First-principles data

## reaction Ir(Me-amd)(CO)2* + O* → Ir(Me-amd)(CO)* + CO2* on Ir(111), Me-amd: N,N'-dimethylacetamidinate
RPBE//rev-vdW-DF2 results
activation energy Ea (reference: reactants adsorbed separately): 1.81 eV

## InGaZnO4 in the amorphous state, 24 Zn atoms, undefected host, quenched structure no. 8
r2SCAN meta-GGA results
remark: not checked against measurements; a learned potential made the glass
rms deviation of per-atom initial-state Zn 1s shifts from their mean: 0.33 eV
most negative Zn 1s core-level binding-energy shift from the average (initial-state approximation): -0.60 eV
maximum initial-state Zn 1s binding-energy shift relative to the mean over these atoms: 0.90 eV